First-principles data

InNi$_4$Ce (F$\bar{4}$3m, cubic), (100) slab, alternative termination
functional: r2SCAN
γ$_{surf}$: 1.64 J/m2

diamond (C), doped with 10^19.7 cm⁻³ B, grown at 1700 °C with 10^−1 bar of hydrogen, annealed at 700 °C
functional: r2SCAN
remark: hydrogen from H2 or its compound with the anion, whichever gives it the lower chemical potential; an upper limit
log10(compensating charge concentration [cm^-3]): 12